First-principles data

YAlGe [I4/mmm], Hf substituting for Y, 1 in 10 by r²SCAN → substitution energy 0.97 eV
monoclinic ordered Ge0.25Si0.75 [Pm], P substituting for Ge (PGe) (next to 4 Si), 1 out of 8 by PET-MAD-S 1.6 (machine-learned potential) → substitution energy -0.01 eV
CaV2O6 [C2/m], Nb substituting for V, 1 in 6 by WC (remark: doubtful: it includes the strain energy of another functional's geometry) → substitution energy -0.62 eV
cubic Cs4HF3 [Pm-3m], Cl substituting for F (ClF), 1 out of 12 by r²SCAN → substitution energy 1.57 eV
orthorhombic ordered ScSe0.75S0.25 [Cmmm], Cl substituting for Se (ClSe) (site 2 of 2), 1 out of 12 by MACE-MPA-0 (machine-learned potential) → substitution energy 0.86 eV
monoclinic ordered Sc0.5Ga0.25Al0.25N [Pm], Cd substituting for Ga (CdGa), 1 out of 4 by HSE → substitution energy 3.71 eV
A15 niobium stannide, Sr substituting for Nb (SrNb), 1 out of 24 by r²SCAN → substitution energy 2.99 eV
tetragonal Ga4SnSb2Se [I-42m], Te substituting for Sb (TeSb), 1 out of 8 by MACE-MPA-0+D3(BJ) (machine-learned potential) → substitution energy -0.37 eV